When substitutional nickel in elemental silicon-I (charge -1, spin 1/2, about Cs symmetry, nucleus: Ni with 4 Si at 2.23 to 2.27 Å, part of the defect and with the most spin) is calculated with PBEsol on HSE06 geometries (remark: not the lowest state that a search found; the ground state is unsure), the N↑ − N↓ in the atom's Voronoi cell is 0.284 electrons.